Simulation summary

ωB97X-D3(BJ) gives gaseous IrH2Cp a μ_tot of 3.31 D.
r2SCAN-D4/SMD//B3LYP-D4 with no outer waters gives the aqueous conversion of [MoO3(C3H2O4)(H2O)]²⁻ (distorted octahedral, singlet, ligand bound by 2 carboxyl O) to [MoO3(C3H2O4)(H2O)]²⁻ (octahedral, singlet, ligand bound by 2 carboxyl O) (ligand, in any protonation state: malonate) (remark: not checked against measurements) a ΔG° at 25 °C of 3.1 kJ mol⁻¹.
LAK on r2SCAN geometries gives a Zn atom (neighbours O at 1.95, 1.98, 2.00 and 2.08 Å; H at 1.75 Å; nearest metal In at 3.07 Å; 1.75 Å from the defect) at interstitial H (charge 0; as H on metal; nearest metals Zn at 1.7 Å, In at 2.2 Å, In at 2.8 Å, In at 3.0 Å and Ga at 3.2 Å) in amorphous indium gallium zinc oxide with an atomic ratio of In:Ga:Zn = 10:1:1 (remark: a learned potential made the glass; the structure isn't a minimum in HSE06; the isotropic part lacks core polarization; this form is never the stable one in HSE06) a ⁶⁷Zn isotropic hf coupling of -40.2 MHz, a ⁶⁷Zn hyperfine coupling A_xx (smallest-magnitude principal value) of -23.5 MHz, an intermediate-magnitude principal component of the zinc-67 hyperfine interaction of -39.6 MHz and a largest-magnitude principal value of the ⁶⁷Zn hyperfine tensor of -57.6 MHz.
r²SCAN predicts that an O atom (bonded to 2 Ga and 1 Zn; 2.99 Å from the defect) at an O vacancy holding one H (charge -1; as H on metal; the missing O was bonded to 1 In, 1 Ga and 1 Zn; nearest metals In at 2.0 Å, Zn at 2.0 Å, Ga at 2.0 Å, Ga at 3.0 Å and Zn at 3.7 Å) in amorphous InGaZnO4 of low density (4.75 g/cm³) (remark: such values missed their lab check; a learned potential made the glass; it may ionize in a larger cell; metals trap two of the electrons, and in HSE06 such forms are almost never as stable as charge +1) has a nuclear quadrupole coupling constant C_Q of ¹⁷O of 5.04 MHz and an EFG asymmetry parameter η of 0.33.
LAK on r2SCAN geometries gives an O atom (bonded to 4 In; 3.38 Å from the defect) at interstitial H (charge -1; as H on metal; nearest metals In at 1.8 Å, In at 2.2 Å, In at 2.5 Å, In at 3.0 Å and In at 3.1 Å) in amorphous oxide of In and Ga in the atomic ratio 3:1 (remark: such values missed their lab check; a learned potential made the glass; usually not the lowest form at this charge) a nuclear quadrupole coupling constant C_Q of ¹⁷O of 2.85 MHz.
B2GP-PLYP-D3(BJ)//ωB97X-D3(BJ) gives the gas-phase dissociation SiCpH2 → SiH2 + Cp (remark: not checked against measurements) a bond cleavage energy at 0 K of 2.13 eV.
rev-vdW-DF2 with spin-orbit coupling predicts that monolayer H-WTe2 on a polar monolayer of α-In2Se3 (2×2 on √3×√3 cells, rotated by 30°, the polar layer strained to fit, the polar layer's dipole away from H-WTe2, which lies on its sixfold side) (remark: not checked against measurements; rough, as the gap is nearly or fully closed) has a valence band edge of H-WTe2 relative to the vacuum below the polar layer of -4.120 eV and a conduction band edge of H-WTe2 relative to the vacuum below the polar layer of -3.295 eV.
r2SCAN+rVV10 gives the 180° domain wall on (100) in tetragonal PbTiO3 (at +2% biaxial strain across the polar axis) (remark: not checked against measurements) a calculated E_g (of a single domain, on the supercell's k-mesh) of 2.0 eV, a calculated E_g (with the walls, on the supercell's k-mesh) of 2.2 eV, a ΔE_VBM relative to a single domain of -0.04 eV and a conduction-band edge shift relative to a single domain of 0.15 eV.
rev-vdW-DF2 predicts that the reaction AlCpCl* → Al(Cp)* + Cl* on Al-terminated γ-TiAl(110) (remark: this method puts whole depositions too far uphill) has a reaction energy with each species adsorbed separately of 0.25 eV.
a collision-limit estimate on ωB97M-V//PBE0-D3(BJ) predicts that the gas-phase reaction Ir(allyl)(C2H4)2 → Ir(allyl)(C2H4) + C2H4 (remark: not checked against measurements) has a log₁₀ of the upper-bound high-pressure-limit rate coefficient in s⁻¹ at 200 °C of 2.0, a log₁₀ of the upper-bound high-pressure-limit rate coefficient in s⁻¹ at 300 °C of 4.9 and a log₁₀ of the upper-bound high-pressure-limit rate coefficient in s⁻¹ at 400 °C of 6.9.
HSE06 gives palladium adatom on free-standing single-layer 1T-HfS₂ (remark: such sites, shapes and spins missed their lab check) a h_Pd above the outer atomic plane (q = +1) of 1.25 Å, a Bader charge on Pd (q = +1) of 0.38 e, a net magnetic moment from spin at q = 0 of 0.0 μ_B, a d_min(Pd–S) in charge state 0 of 2.36 Å, a h_Pd above the outer atomic plane (q = 0) of 0.69 Å and a Bader charge on Pd (q = 0) of -0.02 e.
HISS gives substitutional tin (Sn_Ga) with additional hydrogen near the a-SiO₂/a-InGaZnO₄ heterointerface (within non-crystalline InGaZnO₄, 2.6 Å from interface no. 1) (remark: one site in one model; not checked against measurements) an energy released on binding a free H atom, with the Fermi level at the valence-band maximum of amorphous InGaZnO₄ of 5.69 eV, an E_bind of H (isolated-atom reference, positive = stable against loss of the atom), E_F at mid-gap of amorphous InGaZnO₄ of 3.92 eV and a H binding energy with E_F at the conduction band edge of a-InGaZnO₄ (free-atom reference, positive = bound) of 2.14 eV.
transition-state theory on ωB97M-V//r2SCAN+rVV10 predicts that the reaction O-H* + TiCl4 → O-TiCl3* + HCl on SiOCH, modeled as methylated amorphous SiO₂ with 2.8 Si-CH₃ and 1.4 OH per nm² (A = 1.45 nm², P = 10 Pa) (remark: r2SCAN+rVV10 missed its lab check on sticking probabilities; one patch of a glass that a learned potential made; the slab may have a lower form) has a log10 of the net rate per site in s⁻¹ at 150 °C, for this reaction in the absence of competing ones of -0.8, a log10 of the net rate per site in s⁻¹ at 250 °C, for this reaction in the absence of competing ones of -0.7, a log10 of the net rate per site in s⁻¹ at 350 °C, for this reaction in the absence of competing ones of -0.6 and a log10 of the net rate per site in s⁻¹ at 450 °C, for this reaction in the absence of competing ones of -0.5.
optB88-vdW//rev-vdW-DF2 gives rutile-type VF₂ (remark: has imaginary modes; open d shells are described poorly without a U; only collinear orders in a small cell were searched) a net magnetisation per formula unit of 0.00 μ_B and a max. atomic moment of 2.65 μ_B.
scalar-relativistic LDA gives the isolated neutral Ar–Pt diatomic system (ΔE = E_pair − ΣE_atom, lowest electronic state identified) (remark: not checked against measurements; lacks spin-orbit coupling, which matters here) an interaction potential at an internuclear distance of 2.8 Å of -0.230 eV.
rev-vdW-DF2 predicts that the reaction CHNC(CH3)NC* → CH3C(N)NC* + CH* on Ir(111) has a TS N···C distance (bond cleavage) of 2.10 Å, an absolute value of the transition-state imaginary frequency, frozen slab of 435 1/cm, a Q_ads^TS (Bader, net) of -0.79 e and a zero-point energy contribution to the forward activation barrier of -0.09 eV.
r2SCAN ΔSCF gives an O atom (neighbours Zn at 2.02 Å (which has 4 O), Zn at 2.06 Å (4 O), Zn at 2.08 Å (4 O), In at 2.13 Å (5 O); 2.32 Å from the defect) at an O vacancy (charge +2; the missing O was bonded to 3 In and 2 Zn; nearest metals Zn at 2.2 Å, In at 2.4 Å, In at 2.4 Å, Zn at 2.4 Å and In at 2.6 Å) in amorphous oxide of In and Zn in the atomic ratio 1:2 (remark: not checked against measurements; a learned potential made the glass; without the cell's charged background, about 0.2 eV higher per unit of positive charge) an O 1s binding energy relative to the average for oxygen in the defect-free film of 0.51 eV.
B2GP-PLYP-D3(BJ)//ωB97X-D3(BJ) gives the gas-phase dissociative ionization e⁻ + Ni(CO)2(NCMe) → Ni(CO)(NCMe)⁺ + CO + 2 e⁻ (NCMe: acetonitrile) (remark: not checked against measurements; the double hybrid and the other functionals disagree) a thermodynamic threshold (T = 0 K) of 9.23 eV.
LDA gives wurtzite ZnO with Li on 8.33% of the cation sites and In on 8.33% of the cation sites (stress-free, one quasi-random Zn40Li4In4O48 cell, uniform polarization reversal through the layered hexagonal structure) (remark: not checked against measurements) a polarization reversal barrier of 78.6 meV per formula unit, an energy of the switched state relative to the initial state, with the dopant sites unchanged of 0.2 meV per formula unit and a P_s = ΔP/2 along the c axis of 82.1 μC/cm2.
transition-state theory on r2SCAN+rVV10 predicts that tetrakis(dimethylamido)hafnium adsorbed on a full inhibitor layer of pyrrole (bound by pyrrole → C4H4N* + ½ H2; 4.0 per nm²) on bare copper(111) (A = 1.48 nm² per cell) (remark: not checked against measurements; with estimated vibrations) has an activation energy for molecular desorption from the Arrhenius equation at 250 °C of 0.71 eV, a log10(ν_des / s⁻¹) for desorption of the intact molecule at 250 °C of 19.1, a 150 °C rate constant for desorption as the intact molecule, as log10(k/s⁻¹) of 10.6 and a 250 °C rate constant for desorption as the intact molecule, as log10(k/s⁻¹) of 12.2.
LAK gives Rh₆Sn₄B (rhodium tin boride) in P6₃/mmc (r2SCAN lattice parameters and atomic positions) a ρ₀λ product along a (constant mean free path approximation) of 49.3 ×10⁻¹⁶ Ω m², a c-axis ρ₀λ figure of merit in the constant-mean-free-path approximation of 22.9 ×10⁻¹⁶ Ω m² and a resistivity times electron mean free path (same λ for all states, from the directional mean of the conductivity) of 35.6 ×10⁻¹⁶ Ω m².
r2SCAN-D4//ωB97X-D3(BJ) gives the gas-phase dissociative electron attachment e⁻ + PtCp(OH) → Pt(OH)⁻ + Cp (remark: not checked against measurements) a thermodynamic threshold (T = 0 K) of 1.66 eV.
harmonic transition-state theory on optB88-vdW//rev-vdW-DF2 gives the reaction cyclo[CH2CHCHCHCH2CHCHCH]* → cyclo[CH2CHCHCHCHCHCHCH]* + H* on Si-terminated PtSi(011) (axes b < a < c) (remark: the same calculation in rev-vdW-DF2 missed its lab check on barriers) a lg(k_fwd/s⁻¹) at 200 °C of 5.1, a lg(k_fwd/s⁻¹) at 300 °C of 6.5, a lg(k_fwd/s⁻¹) at 400 °C of 7.4 and a log10 of the reverse reaction rate per site in s⁻¹ at unit coverages and 300 °C of 7.1.
HSE06 ΔSCF on r2SCAN+rVV10 geometries gives a surface O atom (bonded to 3 Hf, and to Cl of the adsorbate; 1.1 Å below the adsorbate-free surface's top heavy atom) beside intact adsorbed ClF3 on hydroxylated monoclinic HfO₂(1̄11) surface (2.3 terminal OH/nm², 2.3 bridging OH/nm²) (adsorbed at an areal density of 0.76/nm²) (remark: its lab check passed, but had no case like this; partly dissociated, with a bond stretched by over 18%; at best metastable, as a reacted form is lower) an O 1s core-electron binding energy (CEBE) from the adsorbate-free substrate's vacuum level on a scale anchored to one measured line of 536.20 eV and an O 1s chemical shift referenced to the substrate's own O 1s line of 1.01 eV.
HSE06 on r2SCAN geometries predicts that an In atom (bonded to 5 O; to 6 O without the defect; 2.43 Å from the defect) at an O vacancy (charge +2; the missing O was bonded to 3 In and 1 Zn; nearest metals In at 2.1 Å, In at 2.4 Å, Zn at 2.5 Å, In at 2.8 Å and Zn at 3.1 Å) in amorphous In-Ga-Zn oxide (In:Ga:Zn = 2:1:1) (remark: such values missed their lab check, which had only other elements; a learned potential made the glass; includes a lasting rearrangement of the glass; the sign means little, as η is near 1) has a nuclear quadrupole interaction constant C_Q(¹¹⁵In) of 342 MHz.
HSE06-D3(BJ)//r2SCAN+rVV10 gives the reaction PH3(g) → PH2* + H* (dissociative adsorption) at the two atoms of one dimer (bare Si and bare Si) on bare Si(001)-2×1 surface with one As atom buried just below the reaction site (A = 2.36 nm² per surface cell) (remark: not checked against measurements; its electronic state is in doubt) a pre-reaction adsorption energy, negative when bound of -1.36 eV and a ΔE_rxn from the separated reactants to the product of -2.19 eV.
r2SCAN+rVV10 predicts that a slab model of the orthorhombic Pca21 Hf₀.₅Zr₀.₅O₂ (100) surface (free-standing, 6 cation layers) (bare slab strained biaxially to -3%, with c as the polar axis and Hf planes alternating with Zr planes) (remark: not checked against measurements) has an average cation Bader charge in cation layer 1 (counted from the positive polar surface) of 2.58 e, an average cation Bader charge in cation layer 2 (counted from the positive polar surface) of 2.65 e, an average cation Bader charge in cation layer 3 (counted from the positive polar surface) of 2.66 e, an average cation Bader charge in cation layer 4 (counted from the positive polar surface) of 2.66 e, an average cation Bader charge in cation layer 5 (counted from the positive polar surface) of 2.65 e and an average cation Bader charge in cation layer 6 (counted from the positive polar surface) of 2.58 e.
LAK on r2SCAN geometries gives an O atom (bonded to 2 In and 2 Zn at 1.92 to 2.53 Å) in amorphous indium gallium zinc oxide with an atomic ratio of In:Ga:Zn = 4:2:3 (quenched structure 4, no defects) (remark: such values missed their lab check; a learned potential made the glass) a nuclear quadrupole coupling constant C_Q of ¹⁷O of 3.20 MHz.
ωB97M-V//ωB97X-D3(BJ) predicts that the gas-phase dissociative ionization e⁻ + SbO2(OH) → SbO(OH)⁺ + O + 2 e⁻ (remark: not checked against measurements; unsure, as CCSD(T) disagrees) has a thermodynamic threshold (T = 0 K) of 11.76 eV.
r²SCAN predicts that an O atom (bonded to 1 In and 3 Zn; 3.52 Å from the defect) at an O vacancy holding one H (charge -1; as H on metal; the missing O was bonded to 1 In and 3 Zn; nearest metals Zn at 1.5 Å, Zn at 2.0 Å, Zn at 2.1 Å, In at 2.1 Å and In at 3.5 Å) in amorphous In-Zn oxide (In:Zn = 1:3) (remark: such values missed their lab check; a learned potential made the glass; it may ionize in a larger cell; metals trap two of the electrons, and in HSE06 such forms are almost never as stable as charge +1) has a nuclear quadrupole coupling constant C_Q of ¹⁷O of -1.26 MHz and an EFG asymmetry parameter η of 0.13.
HSE06 ΔSCF on r2SCAN+rVV10 geometries gives a surface As atom (bonded to S and 2 Ga; level with the surface's top heavy atom; one of 4 alike) of GaAs(100)-(2×2), ending in As-S pairs (remark: its lab check passed, but had no case like this) an As 3d5/2 chemical shift referenced to the substrate's own As 3d5/2 line of 0.42 eV.
ωB97M(2)//PBE0-D3(BJ) gives the gas-phase reaction P(NEtMe)3 + H2O → P(NEtMe)2(OH) + HNEtMe (remark: not checked against measurements; the barrier from the reactants' complex may be much higher) an enthalpy of activation at 298 K (one step, relative to separated reactants) of 126.6 kJ mol⁻¹.